Simulation summary

Calculations on Cd2Zn3S2Se3 (Imm2) (+1% biaxial strain in the (001) plane) with r²SCAN yield a longest distance from Se to its first shell of neighbours of 2.632 Å and a strain normal to the (001) plane of -1.276 %. Calculations on HfTi2GeO8 (No. 65) with SCAN+rVV10 (remark: doubtful: it includes the strain energy of another functional's geometry) yield a formation energy of -3.15 eV/atom. Calculations on Cs4AuCuAs2 (C2/m) (-1.5% uniaxial strain along [100]) with HSE yield a computed smallest direct gap of 1.785 eV. With PET-OMAD-S (machine-learned potential), we obtain for MgB (No. 166) a bulk modulus of 98 GPa. Calculations on Ti3MoAl2 (P-3m1) with SCAN+rVV10 (remark: doubtful: it includes the strain energy of another functional's geometry) yield a formation energy of -0.42 eV/atom. With revM11, we obtain for In2AlN3 (No. 156) (-1.5% uniaxial strain along [0001], other dimensions held) a computed smallest direct gap of 6.910 eV. With vdW-DF2, we obtain for Sn2Cd3SSe4 (No. 160) a formation energy of -0.50 eV/atom. Calculations on TiSi3C4 (No. 25) (+1% biaxial strain in the (001) plane) with r²SCAN yield a lowest optical phonon at the zone centre (negative if imaginary) of 209.8 cm⁻¹, a mean electronic relative permittivity of 9.206 and a long-wavelength refractive index (mean over directions) of 3.034.